DFT results

According to DFT-LDA, low-pressure Mg$_{3}$BN$_{3}$ (ε = +3% along [1$\bar{1}$00], all other strain components zero) has a calculated smallest direct gap of 1.140 eV. At the DFT (PBEsol) level, NaLaIn2Cl6 in R3 (remark: doubtful: two programs disagree under PBEsol) shows an electron effective mass m* of 9.33 m₀. At the r²SCAN+rVV10 level, HgSnSe in Cmme (+1% biaxial strain in the (001) plane) shows a distance from Hg to its farthest first-shell neighbor of 3.508 angstrom and an out-of-plane strain ε$_{⊥}$ for the (001) orientation of -0.248 %. According to PBEsol+DMFT, TlCdRhF6 in P312 has a maximum PM-phase persistent d-shell moment of 0.016 μB and a largest instantaneous d-shell magnetic moment of 0.794 μB. At the GFN1-xTB (tight binding) level, GeSiC$_{2}$ in P$\bar{6}$m2 (uniaxially strained by -0.5% along [11$\bar{2}$0]) (remark: without LO-TO splitting) shows a highest phonon wavenumber at q = 0 (without LO–TO splitting) of 890 cm^-1. According to DFT (PBEsol), Mg$_{2}$CdPd$_{3}$Zn$_{2}$ intermetallic in Immm has a lowest Γ-point phonon frequency excluding acoustic modes (imaginary reported as negative) of 83.55 cm^-1. According to r2SCAN meta-GGA, CsBrF$_{2}$ in Pnnm (under 2 GPa pressure) has a one-third of the trace of the high-frequency dielectric tensor of 2.531 and a static refractive index n(0) averaged over directions of 1.591. According to r2SCAN meta-GGA, Mg$_{4}$Zn$_{4}$S$_{5}$Se$_{3}$ in R3m has a lowest Γ-point phonon frequency excluding acoustic modes (imaginary reported as negative) of 27.02 cm^-1, a lattice thermal conductivity at 300 K, averaged over x, y and z of 10.59 W/m·K, a 300 K lattice thermal conductivity (LTC) transverse to the c axis of 12.59 W/m·K, a c-axis phonon thermal conductivity κ$_{ph}$ at T = 300 K of 6.599 W/m·K and a directionally averaged lattice thermal conductivity at 300 K without isotope scattering of 11.12 W/m·K.